We ran ωB97X-D3(BJ) on the post-reactive complex in the gas-phase abstraction reaction of WCl5 with GeH3 to give WCl4 and GeH3Cl (triplet electronic state) and found that its W–Cl distance (bond broken in the reaction) is 2.62 angstrom, its Mayer bond order for the tungsten–chlorine bond that undergoes cleavage in the reaction is 0.36, its d(Ge–Cl) for the bond formed by the reaction is 2.21 angstrom and its bond order (Mayer) of the Ge–Cl bond formed on going from reactants to products is 0.82.